First-principles data

Crystal & System & Functional & Shortest Ru–Ru bond length [Å] & Longest Ru–Ru bond [Å] \\
\hline
bare Ru(0001) & surface Ru atom (bonded to 9 Ru; level with the surface's top heavy atom; one of 16 alike) & r2SCAN+rVV10 & 2.57 & 2.70 \\